{"compound": "beryllium solute at the Σ3[1-10](111) symmetrical tilt grain boundary in body-centered cubic molybdenum", "system": "solute concentration at the boundary of 1 atom/0.69 nm²", "method": "DFT (PBEsol)", "remark": "the same calculation in r2SCAN missed its lab check", "E_seg,min (from a bulk Mo substitutional site, negative if bound) [eV]": -1.22}